Calculations on the elementary step *Al(CH3CH(CH2)CH3)(CH2CHCH2) → *Al(CH3CH(CH2)CH3) + *CH2CHCH2 on NiAl(100) (Al termination) with harmonic transition-state theory on RPBE//rev-vdW-DF2 yield a base-10 logarithm of the forward reaction rate constant in s⁻¹ at 200 °C of 8.2, a base-10 logarithm of the forward reaction rate constant in s⁻¹ at 300 °C of 9.1, a base-10 logarithm of the forward reaction rate constant in s⁻¹ at 400 °C of 9.7 and a log10 of the reverse rate coefficient in s⁻¹ per surface site at 300 °C, for unit coverages of the reacting species of 0.6. Calculations on gas-phase protolytic ligand exchange between MoI4 and CH3CH(CH3)OH forming Mo(CH3CH(CH3)O)I3 and HI with PBE0-D3(BJ)//ωB97X-D3(BJ) (remark: the same calculation in ωB97M-V missed its lab check on activation energies; the saddle lies below the separated products) yield a Δ‡H at 298 K (triplet PES, referenced to separated reactants) of 14.5 kJ/mol. Calculations on a single Al adatom on bare rutile TiO2(110) with transition-state theory on HSE06//r2SCAN+rVV10 with r2SCAN+rVV10's prefactor (remark: the same calculation in r2SCAN+rVV10 missed its lab check on barriers; the adatom is metastable, as it's lower once it enters or rearranges the surface; the program warned about an electronic state; may depend on the cell and k-mesh; depends on the slab's thickness) yield a site-to-site jump frequency per path along the second-easiest direction at 25 °C of 7.9e-12 s⁻¹, a site-to-site jump frequency per path along the second-easiest direction at 100 °C of 7.2e-07 s⁻¹, a site-to-site jump frequency per path along the second-easiest direction at 250 °C of 0.33 s⁻¹ and a site-to-site jump frequency per path along the second-easiest direction at 400 °C of 470 s⁻¹. With HSE06, we obtain for Hf on Al's site next to Si on Al's site in α-Al2O3 (R-3c) (charge +1, spin 1/2, about C3 symmetry, nucleus: Al with 6 O at 1.81 to 2.01 Å, 3.8 Å from the atom with the most spin, mean of 3 alike) (remark: this charge is never the stable one; the sign means little, as η is near 1) a ²⁷Al quadrupolar coupling constant of -4.11 MHz and a quadrupolar asymmetry parameter η_Q of 0.95. With r²SCAN, we obtain for a Zn atom (bonded to 4 O; 2.39 Å from the defect) at interstitial H (charge +1; as a hydroxyl; nearest metals Zn at 2.3 Å, Zn at 2.4 Å, Ga at 2.4 Å, Ga at 2.5 Å and In at 3.0 Å) in amorphous 2:3:1 indium-gallium-zinc oxide (remark: such values missed their lab check; a learned potential made the glass) a ⁶⁷Zn NQCC (C_Q) of 10.7 MHz and a η_Q of 0.46. Calculations on the band of the Si-O stretch of OH bonded to Si (mixed with the bend of OH bonded to Si; the lower in wavenumber of 2 such; one mode per cell) at the reacting site after the step O-MoCl4* + BEt3 → O-MoEtCl3* + BEt2Cl (earlier: MoCl5 binds at O-H and loses Cl as HCl) on α-cristobalite SiO2(101) with 4.9 single silanols per nm² (1.6 nm² cell) with r2SCAN+rVV10 (remark: the product may have lower forms) yield an average bond length for the stretching mode of 1.627 Å, a longitudinal interatomic force constant (Cartesian IFC) of the bond of 26.7 eV/Å² and a proportion of the band due to the named motion of 38 %. Calculations on an F atom (bonded to Hf of the surface; F-surface Hf 1.99 Å) of reacted NF3 (split into NO (with O from the slab, on O) and 3 × F (on Hf)) on hydroxylated (001) surface of monoclinic HfO2 with 7.6 bridging OH groups per nm² (adsorbed at a surface density of 0.95 × 10¹⁴ per cm²) with HSE06 ΔSCF on r2SCAN+rVV10 geometries (remark: its lab check passed, but had no case like this; other products may be lower) yield a F 1s binding energy (referenced to the vacuum level of the adsorbate-free surface, calibrated to one measured line) of 689.04 eV. With HSE06 on r2SCAN geometries, we obtain for carbon on the phosphorus sublattice at the In-core 90° Shockley partial dislocation in InP (No. 216) (Burgers vector 1/6⟨112⟩, line along ⟨110⟩, glide plane (111), core structure: glide set, with the double-period reconstruction, one defect per 16.7 Å of line) (remark: the same calculation in r2SCAN missed its lab check in Si; includes the potential of a charged line, which depends on the cell) a binding energy to the dislocation (positive = attractive) at a Fermi level 0.82 eV above the VBM of 0.66 eV and a binding energy to the dislocation (positive = attractive) at a Fermi level 1.35 eV above the VBM of -0.15 eV. Calculations on the Nb_W–Cl_S center in 2H-WS2 (No. 194) (2H polytype, at the measured lattice, charge 0, atom: Nb with 5 S at 2.43 to 2.44 Å and 1 Cl at 2.50 Å, part of the defect) with r²SCAN yield a ground-state q_Bader(Nb) of 1.60 e. Calculations on SnGeSeTe in SnS-type monolayer form, Ge and Se up, Sn and Te down (uniform polarization reversal at fixed lattice) with HSE06 on r2SCAN+rVV10 geometries (remark: not checked against measurements; not at this method's own saddle) yield a switching energy barrier of 345.97 meV per 4-atom cell. With r²SCAN, we obtain for Si replacing Al, plus added H, near the interface of an amorphous Al2O3 layer on amorphous InGaZnO4 (0.9 Å from interface 1 on the amorphous Al2O3 side) (remark: one site in one model; shallow levels aren't counted; the passivant doesn't stay bonded at the defect) a stable charge q between the valence and conduction band edges of a-InGaZnO4 of 2 e. Calculations on Ir on Ga's site in β-Ga2O3 (C2/m) (in its lowest form at each charge) with HSE06 (remark: not checked against measurements) yield an algebraically smallest eigenvalue of P_ij, the elastic dipole tensor, in the 0 charge state (positive if the crystal expands) of 2.0 eV, an intermediate eigenvalue of the elastic dipole tensor in charge state 0 (positive for lattice expansion) of 4.6 eV and a largest eigenvalue of the defect force-dipole tensor at charge 0 (positive when the defect expands the lattice) of 5.5 eV. Calculations on RuCl2(CO)3* → RuCl2(CO)2* + CO* on Ru(0001) precovered with 13.8 Al atoms/nm² (surface cell area 1.02 nm²) with r2SCAN+rVV10//rev-vdW-DF2 (remark: the same calculation in rev-vdW-DF2 missed its lab check on clean surfaces' barriers; an adsorbed state may be short-lived; it may split as it lands; the surface itself rearranges; only an estimate, as no saddle converged) yield an intrinsic activation energy of the surface step, from the adsorbed reactant of 1.30 eV. With optB88-vdW//rev-vdW-DF2, we obtain for SiH2 adsorbate on delta-Ni2Si(100) indexed with b < a < c, Ni termination, precovered with Si at 13.4 nm⁻² (surface cell area 1.05 nm²) (remark: the same calculation in rev-vdW-DF2 missed its lab check on clean surfaces) a formation energy referenced to gas-phase SiH4 and H2 of -0.48 eV and an E_ads − E_ads(clean surface), positive if weaker of 0.55 eV. With harmonic transition-state theory on r2SCAN+rVV10//rev-vdW-DF2, we obtain for the elementary step CH3OH* → CH2OH* + H* on Cl-covered Mo(321) with 7.2 preadsorbed Cl atoms per nm² (surface cell area 1.11 nm²) (remark: the same calculation in rev-vdW-DF2 missed its lab check on clean surfaces' barriers) a base-10 logarithm of the forward reaction rate constant in s⁻¹ at 200 °C of -0.4, a base-10 logarithm of the forward reaction rate constant in s⁻¹ at 300 °C of 1.9, a base-10 logarithm of the forward reaction rate constant in s⁻¹ at 400 °C of 3.6, a log10 of the reverse rate coefficient in s⁻¹ per surface site at 300 °C, for unit coverages of the reacting species of 1.2 and a decadic logarithm of the reactive sticking coefficient at 300 °C in the absence of blocking by the layer of -5.4. Calculations on the Si_Al–Ge_Al center in 2H-AlN (q = 0) with r²SCAN (remark: such values missed their lab check, which had only other elements) yield an Al 2p XPS binding energy shift from the pristine host (initial-state approximation, one atom 2.6 Å away from the defect center) of 0.03 eV, a ΔE_B(Al 2p) relative to the perfect crystal (initial state, mean of 2 atoms 3.4 Å from the defect centre) of 0.33 eV, an Al 2p XPS binding energy shift from the pristine host (initial-state approximation, one atom 3.5 Å away from the defect center) of 0.08 eV, an Al 2p BE(defective) − BE(pristine), initial state only, 2-atom mean for the lower-valued of 2 kinds of site at 4.1 Å from the defect centre of 0.01 eV, an initial-state ΔE_B(Al 2p) w.r.t. perfect crystal (avg. of 2 atoms at r = 4.1 Å from defect center, higher-valued of 2 site types at this r) of 0.32 eV and a ΔE_B(Al 2p) relative to the perfect crystal (initial state, mean of 2 atoms 4.4 Å from the defect centre) of -0.03 eV. Calculations on gaseous Ta(GeH3)Cl4 (name: tetrachloro(germyl)tantalum) with binary-encounter-Bethe (BEB) theory on G0W0 levels//ωB97X-D3(BJ) (remark: not checked against measurements) yield an electron-impact total ionization cross section (TICS) at 70 eV of 22.9 Å², an electron-impact total ionization cross section (TICS) at 100 eV of 21.7 Å², an electron-impact total ionization cross section (TICS) at 200 eV of 16.5 Å², an electron-impact total ionization cross section (TICS) at 500 eV of 9.40 Å² and an electron-impact total ionization cross section (TICS) at 1000 eV of 5.62 Å². With HSE06 on r2SCAN geometries, we obtain for an H atom (neighbours In at 1.94 Å (which has 5 O), In at 2.21 Å (5 O); nearest O at 2.78 and 2.91 Å) at an O vacancy holding one H (charge +1; as H on metal; the missing O was bonded to 4 In; nearest metals In at 2.2 Å, In at 2.4 Å, In at 2.6 Å, In at 2.7 Å and Ga at 2.9 Å) in amorphous In-Ga mixed oxide with a molar In-to-Ga ratio of 3:1 (remark: such values missed their lab check, which had only other elements; a learned potential made the glass) an electric quadrupole coupling constant C_Q of the ²H nucleus of 0.038 MHz and a η_Q of 0.32. Calculations on the point defect Ag_Si in 4H-SiC (4H polytype, charge -2, spin 1/2, on the hexagonal site of Si, about C1 symmetry, nucleus: C with 4 Si at 1.87 to 1.90 Å, 6.35 Å from the atom with the most spin) with PBEsol on HSE06 geometries yield an isotropic HFCC for ¹³C of 10.4 MHz, a ¹³C anisotropic hyperfine parameter b (A∥ = a + 2b) of 5.79 MHz and a spin density integrated over the atom's Voronoi cell of 0.050 electrons. Calculations on the reaction NiCp(NO)* → Ni(cyclo[CCHCHCHCH])(NO)* + H* on Si-terminated NiSi2(111) precovered with 7.8 H per nm² (surface cell area 1.15 nm²) with r2SCAN+rVV10//rev-vdW-DF2 (remark: the same calculation in rev-vdW-DF2 missed its lab check on clean surfaces' barriers; the layer rearranges into a higher form than its reference, and a lower one may exist; the surface itself rearranges) yield an intrinsic activation energy of the surface step, from the adsorbed reactant of 1.67 eV. With r2SCAN + transition-state theory with a kT/h prefactor, we obtain for an O vacancy near the interface of Al2O3 on Al0.25Ga0.75N(0001) (4.7 Å into the amorphous Al2O3 from interface 2, the N face, (000-1), of Al0.25Ga0.75N against Al2O3, total charge +1, reaction: H in the O vacancy → the vacancy + H on a nearby anion) (remark: one path at one site in one model; not checked against measurements) a log10 of the ZPE-corrected forward rate constant in s⁻¹ at 125 °C of -27.0 and a log10 of the ZPE-corrected forward rate constant in s⁻¹ at 400 °C of -10.5. Calculations on the point defect Li_i in ordered GeSe0.75S0.25 (No. 2) (atomically ordered alloy) with HSE06 + a hydrogenic model with r2SCAN's band mass (remark: a lower state may be missing; this method missed its lab check) yield a transition level ε(+/0) measured from the VBM of 1.45 eV and a transition level ε(+/0) measured down from the CBM of 0.01 eV. With PBE0-D3(BJ)/SMD//B3LYP-D4 with no outer waters, we obtain for the substitution equilibrium [Sn(OH)6]²⁻ + C6H6O2 ⇄ [Sn(C6H4O2)(OH)4]²⁻ + 2 H2O in aqueous medium (ligand, in any protonation state: catecholate) (remark: not checked against measurements, and ωB97M-V/SMD's mean absolute error on binding constants is 9.3 log units) a log_10 K (25 °C) of 11.7. With binary-encounter-Bethe (BEB) theory on G0W0 levels//ωB97X-D3(BJ), we obtain for gaseous AlBrI2 (name: bromodiiodoaluminium) (remark: not checked against measurements) an electron energy at the peak of the ionisation cross section of 54 eV.